We ran PBEsol on TaCuAl (Imma) and found that its density of electronic states g(E) within roughly 0.2 eV on either side of the Fermi level is 0.517 states/eV per atom.

When Zr2Ti3VO2 (Imm2) (-1.2% uniaxial strain along [010]) is calculated with WC, the density of electronic states g(E) within roughly 0.2 eV on either side of the Fermi level is 0.661 states/eV per atom.

We ran HSE06 on AuCd-type MoPt (-2.4% biaxial strain in the (010) plane, other dimensions held) and found that its density of electronic states g(E) within roughly 0.2 eV on either side of the Fermi level is 0.408 states/eV per atom, its average electron speed at the Fermi level is 5.531 10⁵ m/s, its strain energy per atom is 44.80 meV atom⁻¹ and its average of the two in-plane principal stresses (tension taken as positive) is -21.36 GPa.

We ran r2SCAN on SiSn (Cm) and found that its density of electronic states g(E) within roughly 0.2 eV on either side of the Fermi level is 0.374 states/eV per atom.